First-principles data

| formula | case | functional | remark | segregation energy from a substitutional site in bulk NiSi2 (negative if bound) [eV] |
|---|---|---|---|---|
| P_Si at the Σ11 (113)[1-10] symmetric tilt grain boundary in CaF2-type NiSi2 | substitutional at a Si site 3.1 Å from the GB plane, one solute per 0.72 nm² | DFT-r2SCAN | not checked against measurements | -0.35 |